Task: estimate the DFT-PBEsol result for the BaYCo$_4$P$_4$ (101) surface (space group P4/mmm) (film 14.1 angstroms in thickness).
Answer: average nearest-neighbor distance ⟨d$_{NN}$⟩ 2.326 Å, vertical distance between the film's topmost and bottommost nuclei 13.27 Å and shortest interatomic contact 2.077 Å

Q: What does DFT-r2SCAN give for the Th$_2$Al$_2$C$_3$ (010) surface (space group Pnnm) (film 11.5 angstroms in thickness)?
A: The average nearest-neighbor distance ⟨d$_{NN}$⟩ is 2.147 Å, the vertical distance between the film's topmost and bottommost nuclei is 9.318 Å and the shortest interatomic contact is 1.937 Å.